We ran r²SCAN+rVV10 on BaGa₂H₆ [R3m, No. 160] and found that its formation energy per atom is -0.2 eV atom⁻¹.

When AuNi₂Si [I4/mcm, No. 140] is calculated with SCAN (remark: doubtful: it includes the strain energy of another functional's geometry), the formation energy per atom is -0.3 eV atom⁻¹.